Simulation summary

interstitial H in amorphous InGaZnO4 (cooled at 3 K/ps), 168-atom sample no. 8, Fermi level at the conduction band minimum, against ½H2 by HSE06 (remark: a learned potential made the glass; the activation energy is too high, to judge by measurements) -> formation plus migration energy for long-range diffusion, from the lowest-energy site, charge state +1 0.29 eV